Within HSE06 + spin-orbit coupling, electrons in KNa2AuO2 [Pnnm] is found to have a thermoelectric power at 600 K and a carrier density of 1e+18 cm⁻³ of -719 μV K⁻¹, a thermoelectric power at 600 K and a carrier density of 1e+19 cm⁻³ of -520 μV K⁻¹, a thermoelectric power at 600 K and a carrier density of 1e+20 cm⁻³ of -324 μV K⁻¹ and a thermoelectric power at 600 K and a carrier density of 1e+21 cm⁻³ of -139 μV K⁻¹.

Within HSE06 + spin-orbit coupling, hole transport in Ag$_2$GeMgS$_4$ [Pmn2$_1$, no. 31] is found to have a thermoelectric power at 600 K and a carrier density of 1e+18 cm⁻³ of 664 μV K⁻¹, a thermoelectric power at 600 K and a carrier density of 1e+19 cm⁻³ of 467 μV K⁻¹, a thermoelectric power at 600 K and a carrier density of 1e+20 cm⁻³ of 276 μV K⁻¹ and a thermoelectric power at 600 K and a carrier density of 1e+21 cm⁻³ of 116 μV K⁻¹.

Within HSE06 + spin-orbit coupling, hole transport in Li$_3$VO$_4$·6H$_2$O [R3, no. 146] (remark: The holes are so heavy that they may hop rather than move in bands, which the calculation assumes) is found to have a thermoelectric power at 600 K and a carrier density of 1e+18 cm⁻³ of 870 μV K⁻¹, a thermoelectric power at 600 K and a carrier density of 1e+19 cm⁻³ of 672 μV K⁻¹, a thermoelectric power at 600 K and a carrier density of 1e+20 cm⁻³ of 473 μV K⁻¹ and a thermoelectric power at 600 K and a carrier density of 1e+21 cm⁻³ of 273 μV K⁻¹.

Within HSE06 + spin-orbit coupling, hole transport in CsMo$_3$Se$_3$ [P6$_3$/m, no. 176] is found to have a thermoelectric power at 600 K and a carrier density of 1e+18 cm⁻³ of -3 μV K⁻¹, a thermoelectric power at 600 K and a carrier density of 1e+19 cm⁻³ of -1 μV K⁻¹ and a thermoelectric power at 600 K and a carrier density of 1e+20 cm⁻³ of 2 μV K⁻¹.

Within HSE06 + spin-orbit coupling, hole transport in Cs$_2$In$_3$ [I4/mmm, no. 139] is found to have a thermoelectric power at 600 K and a carrier density of 1e+18 cm⁻³ of -146 μV K⁻¹, a thermoelectric power at 600 K and a carrier density of 1e+19 cm⁻³ of -52 μV K⁻¹, a thermoelectric power at 600 K and a carrier density of 1e+20 cm⁻³ of 153 μV K⁻¹ and a thermoelectric power at 600 K and a carrier density of 1e+21 cm⁻³ of 52 μV K⁻¹.

Within r2SCAN + spin-orbit coupling, electrons in CuScTe2 [R3m] (remark: The undoped crystal's own electrons and holes change the coefficient by 10 μV/K or more up to 10²⁰ per cm³ at 300 K, up to 10²⁰ at 600 K and up to 10²¹ at 900 K, and the second set's often at heavier doping and lower temperature too. Those values hang on the overlap, and on giving electrons and holes the same relaxation time. r2SCAN can close a real gap. HSE06 gives these bands a gap of 0.40 eV) is found to have a thermoelectric power at 600 K and a carrier density of 1e+18 cm⁻³ of -10 μV K⁻¹, a thermoelectric power at 600 K and a carrier density of 1e+19 cm⁻³ of -23 μV K⁻¹, a thermoelectric power at 600 K and a carrier density of 1e+20 cm⁻³ of -124 μV K⁻¹ and a thermoelectric power at 600 K and a carrier density of 1e+21 cm⁻³ of -111 μV K⁻¹.

Hole transport in CLa$_2$N$_2$O$_2$ [P$\bar{3}$m1, no. 164] was studied in HSE06 + spin-orbit coupling, where its thermoelectric power at 600 K and a carrier density of 1e+18 cm⁻³ equals 852 μV K⁻¹, its thermoelectric power at 600 K and a carrier density of 1e+19 cm⁻³ equals 654 μV K⁻¹, its thermoelectric power at 600 K and a carrier density of 1e+20 cm⁻³ equals 455 μV K⁻¹ and its thermoelectric power at 600 K and a carrier density of 1e+21 cm⁻³ equals 255 μV K⁻¹.

Within HSE06 + spin-orbit coupling, hole transport in O$_6$SrV$_2$ [C2/c, no. 15] (remark: The holes are so heavy that they may hop rather than move in bands, which the calculation assumes) is found to have a thermoelectric power at 600 K and a carrier density of 1e+18 cm⁻³ of 842 μV K⁻¹, a thermoelectric power at 600 K and a carrier density of 1e+19 cm⁻³ of 644 μV K⁻¹, a thermoelectric power at 600 K and a carrier density of 1e+20 cm⁻³ of 446 μV K⁻¹ and a thermoelectric power at 600 K and a carrier density of 1e+21 cm⁻³ of 249 μV K⁻¹.

Hole transport in AlAsS$_3$ [C2/m, no. 12] was studied in HSE06 + spin-orbit coupling, where its thermoelectric power at 600 K and a carrier density of 1e+18 cm⁻³ equals 704 μV K⁻¹, its thermoelectric power at 600 K and a carrier density of 1e+19 cm⁻³ equals 506 μV K⁻¹, its thermoelectric power at 600 K and a carrier density of 1e+20 cm⁻³ equals 308 μV K⁻¹ and its thermoelectric power at 600 K and a carrier density of 1e+21 cm⁻³ equals 111 μV K⁻¹.

Electrons in Zn2GeSiAs4 [I-4] was studied in r2SCAN + spin-orbit coupling (remark: The undoped crystal's own electrons and holes change the coefficient by 10 μV/K or more up to 10¹⁸ per cm³ at 900 K, and the second set's often at heavier doping and lower temperature too. Those values hang on the gap, and on giving electrons and holes the same relaxation time. r2SCAN usually makes a gap too narrow. HSE06 gives these bands a gap of 1.34 eV), where its thermoelectric power at 600 K and a carrier density of 1e+18 cm⁻³ equals -465 μV K⁻¹, its thermoelectric power at 600 K and a carrier density of 1e+19 cm⁻³ equals -275 μV K⁻¹, its thermoelectric power at 600 K and a carrier density of 1e+20 cm⁻³ equals -133 μV K⁻¹ and its thermoelectric power at 600 K and a carrier density of 1e+21 cm⁻³ equals -67 μV K⁻¹.

Hole transport in BaCdO$_7$P$_2$ [P$\bar{1}$, no. 2] was studied in r2SCAN + spin-orbit coupling (remark: The holes are so heavy that they may hop rather than move in bands, which the calculation assumes), where its thermoelectric power at 600 K and a carrier density of 1e+18 cm⁻³ equals 800 μV K⁻¹, its thermoelectric power at 600 K and a carrier density of 1e+19 cm⁻³ equals 602 μV K⁻¹, its thermoelectric power at 600 K and a carrier density of 1e+20 cm⁻³ equals 403 μV K⁻¹ and its thermoelectric power at 600 K and a carrier density of 1e+21 cm⁻³ equals 206 μV K⁻¹.

Within HSE06 + spin-orbit coupling, CB electrons in scheelite CaO$_4$W is found to have a thermoelectric power at 600 K and a carrier density of 1e+18 cm⁻³ of -760 μV K⁻¹, a thermoelectric power at 600 K and a carrier density of 1e+19 cm⁻³ of -562 μV K⁻¹, a thermoelectric power at 600 K and a carrier density of 1e+20 cm⁻³ of -365 μV K⁻¹ and a thermoelectric power at 600 K and a carrier density of 1e+21 cm⁻³ of -181 μV K⁻¹.

Within r2SCAN + spin-orbit coupling, hole transport in GaIrMgTi [F$\bar{4}$3m, no. 216] (remark: The undoped crystal's own electrons and holes change the coefficient by 10 μV/K or more up to 10¹⁸ per cm³ at 900 K, and the second set's often at heavier doping and lower temperature too. Those values hang on the gap, and on giving electrons and holes the same relaxation time. HSE06 gives these bands a gap of 1.49 eV) is found to have a thermoelectric power at 600 K and a carrier density of 1e+18 cm⁻³ of 731 μV K⁻¹, a thermoelectric power at 600 K and a carrier density of 1e+19 cm⁻³ of 533 μV K⁻¹, a thermoelectric power at 600 K and a carrier density of 1e+20 cm⁻³ of 339 μV K⁻¹ and a thermoelectric power at 600 K and a carrier density of 1e+21 cm⁻³ of 176 μV K⁻¹.

CB electrons in LaO$_9$V$_3$ [C222$_1$, no. 20] was studied in r2SCAN + spin-orbit coupling (remark: The electrons are so heavy that they may hop rather than move in bands, which the calculation assumes), where its thermoelectric power at 600 K and a carrier density of 1e+18 cm⁻³ equals -759 μV K⁻¹, its thermoelectric power at 600 K and a carrier density of 1e+19 cm⁻³ equals -561 μV K⁻¹, its thermoelectric power at 600 K and a carrier density of 1e+20 cm⁻³ equals -363 μV K⁻¹ and its thermoelectric power at 600 K and a carrier density of 1e+21 cm⁻³ equals -171 μV K⁻¹.

Electrons in Zn2SnGeAs4 [I-4] was studied in r2SCAN + spin-orbit coupling (remark: The undoped crystal's own electrons and holes change the coefficient by 10 μV/K or more up to 10¹⁸ per cm³ at 900 K, and the second set's often at heavier doping and lower temperature too. Those values hang on the gap, and on giving electrons and holes the same relaxation time. r2SCAN usually makes a gap too narrow. HSE06 gives these bands a gap of 0.82 eV), where its thermoelectric power at 600 K and a carrier density of 1e+18 cm⁻³ equals -193 μV K⁻¹, its thermoelectric power at 600 K and a carrier density of 1e+19 cm⁻³ equals -111 μV K⁻¹ and its thermoelectric power at 600 K and a carrier density of 1e+20 cm⁻³ equals -116 μV K⁻¹.

Within r2SCAN + spin-orbit coupling, electrons in BaAu2SiSe3S [P1] is found to have a thermoelectric power at 600 K and a carrier density of 1e+18 cm⁻³ of -432 μV K⁻¹, a thermoelectric power at 600 K and a carrier density of 1e+19 cm⁻³ of -240 μV K⁻¹ and a thermoelectric power at 600 K and a carrier density of 1e+20 cm⁻³ of -97 μV K⁻¹.